## GaB2As3 [Cmc21]
DFT-PBEsol results
mixing energy relative to BAs and GaAs in the P63mc structure: 83.48 meV/atom